Calculated properties

Compound; Symmetry; Case; Functional; Remark; Surface energy [J/m2]
(0001)-oriented Cs7Sc4VS12 surface; P3m1; -; r²SCAN; may be polar; 0.5
Cs4SiTe4; P-43m; (100) surface; r²SCAN; -; 0.0
Ti2Fe3Al; P63/mmc; (10-11) surface; r²SCAN; -; 2.5
(10-11)-oriented CaIn2Sb2 surface; R-3m; -; r2SCAN+rVV10; -; 0.7
(311)-oriented ReTeS surface; F-43m; -; r2SCAN+rVV10; may be polar; 1.0
S (sulfur); Pa-3; (111) surface; r2SCAN+D4; -; 0.1
(11-3)-oriented double perovskite Ca2FeOsO6 surface; P21/c; -; r2SCAN+U; -; 1.3
(10-1)-oriented SbBr2Cl9 surface; P-1; -; r2SCAN+rVV10; -; 0.1
Ni2Pd3; I4/mmm; (001) surface; r²SCAN; -; 1.7
ScW2Re2C4; P3m1; (01-12) surface; r²SCAN; -; 2.8
NaBaAs; P63/mmc; (0001) surface; r²SCAN; -; 0.6
(102)-oriented Ag2CuAsS4 surface; I-42m; -; r²SCAN; -; 0.3
Sr3Sc2O6; R-3c; (11-23) surface; r²SCAN; -; 1.3
(012)-oriented Cs2SrCdI6 surface; P21/c; -; r2SCAN+rVV10; perhaps lowered by a distortion; 0.3
(310)-oriented Sn3Sb4 surface; P-43m; -; r2SCAN+rVV10; may be polar; 0.6
Mg2SiO4 (magnesium orthosilicate); Pmma; (001) surface; r²SCAN; -; 1.0
(310)-oriented GeTc2O6 surface; Pbcn; -; r²SCAN; -; 1.3
(110)-oriented Cs2AgBi surface; Cmcm; -; r2SCAN+rVV10; -; 0.3
(0001)-oriented Sc4MnCo6Si surface; P-3m1; -; r2SCAN+rVV10; -; 2.0
(011)-oriented K3LiGe2Si2 surface; Pnma; -; r²SCAN; -; 0.4
(20-23)-oriented LiLaGe surface; P63mc; -; r²SCAN; -; 1.0
(112)-oriented LuCr2Zn4 surface; I4/mmm; -; r²SCAN; -; 1.6
(210)-oriented epsilon-cobalt monosilicide surface; -; nonmagnetic calculation; r²SCAN; -; 2.3
(110)-oriented NaAlPo2 surface; I-42d; -; r²SCAN; -; 0.3
(100)-oriented Mn22GaB6 surface; F-43m; -; r²SCAN; -; 2.1
(0001)-oriented Li2NiMo3N6 surface; P6322; -; r²SCAN; -; 1.6
Sr2FeRuO6; P1; (-111) surface; r²SCAN; may be polar; 1.3
(21-30)-oriented BaCoPd4 surface; P-6m2; -; GGA-PBEsol; -; 1.3
(110)-oriented tavorite lithium nickel fluorosulfate surface; -; -; r2SCAN+U; -; 0.5
Tl9BiTe6; I4/m; (301) surface; r2SCAN+rVV10; -; 0.4
(201)-oriented VCrMn4Co6B6 surface; Pm; -; r²SCAN; -; 2.8
Sc2Mn3Si; C2; (010) surface; r²SCAN; -; 1.7